1. HfZrO4 (HZO) (Pc), Al–Y complex (Al_Zr–Y_Hf), polar orthorhombic phase, Hf and Zr in alternate (001) planes, charge -1, spin 1/2, about C1 symmetry, nucleus: Hf with 7 O at 2.01 to 2.29 Å, 3.22 Å from the atom with the most spin: r2SCAN on HSE06 geometries (remark: this charge is never the stable one; the isotropic part lacks core polarization) isotropic ¹⁷⁷Hf hyperfine coupling a -2.37 MHz, axial ¹⁷⁷Hf hyperfine coupling b (A∥ = a + 2b) 0.07 MHz
2. monoclinic hafnia, W–H complex (W_Hf–H_i), charge +1, spin 1, about C1 symmetry, nucleus: Hf with 7 O at 2.04 to 2.25 Å, 3.36 Å from the atom with the most spin, the lower in isotropic coupling's size of 2 such: PBEsol on HSE06 geometries (remark: hardly checked against measurements for such a metal; the isotropic part lacks core polarization) isotropic ¹⁷⁷Hf hyperfine coupling a 8.18 MHz, axial ¹⁷⁷Hf hyperfine coupling b (A∥ = a + 2b) 0.27 MHz
3. cubic yttria (Ia-3), Hf–Hf complex (Hf_Y–Hf_Y), charge -1, spin 1/2, on the Y site with 6 O at a mean 2.28 Å and the Y site with 6 O at a mean 2.28 Å, about C1 symmetry, nucleus: Hf with 5 O at 2.07 to 2.26 Å, part of the defect, 3.88 Å from the atom with the most spin: PBEsol on HSE06 geometries (remark: hardly checked against measurements for such a metal; the isotropic part lacks core polarization) isotropic ¹⁷⁷Hf hyperfine coupling a 0.58 MHz, axial ¹⁷⁷Hf hyperfine coupling b (A∥ = a + 2b) 0.57 MHz
4. wurtzite aluminum nitride, Hf on the Al site (Hf_Al), charge 0, spin 1/2, about Cs symmetry, nucleus: Hf with 5 N at 2.02 to 2.94 Å, part of the defect and with the most spin: DD-PBE0 on HSE06 geometries (remark: hardly checked against measurements for such a metal; the orbital term is left out, and may be large; the isotropic part lacks core polarization) isotropic ¹⁷⁷Hf hyperfine coupling a 116 MHz, axial ¹⁷⁷Hf hyperfine coupling b (A∥ = a + 2b) 25.4 MHz
5. zircon-type hafnium silicate, Sb on the Hf site (Sb_Hf), charge -2, spin 1/2, about D2d symmetry, nucleus: Hf with 8 O at 2.03 to 2.39 Å, 3.64 Å from the atom with the most spin, mean of 4 alike: hybrid DFT (HSE06) (remark: this charge is never the stable one; the isotropic part lacks core polarization) isotropic ¹⁷⁷Hf hyperfine coupling a -4.25 MHz, axial ¹⁷⁷Hf hyperfine coupling b (A∥ = a + 2b) -0.65 MHz
6. α-Al2O3 (R-3c), C on Al's site next to Hf on Al's site, charge +1, spin 1/2, about C3 symmetry, nucleus: Hf with 6 O at 1.99 to 2.08 Å, part of the defect, 3.09 Å from the atom with the most spin: r2SCAN on HSE06 geometries (remark: this charge is never the stable one; the isotropic part lacks core polarization) isotropic ¹⁷⁷Hf hyperfine coupling a -7.02 MHz, axial ¹⁷⁷Hf hyperfine coupling b (A∥ = a + 2b) 0.03 MHz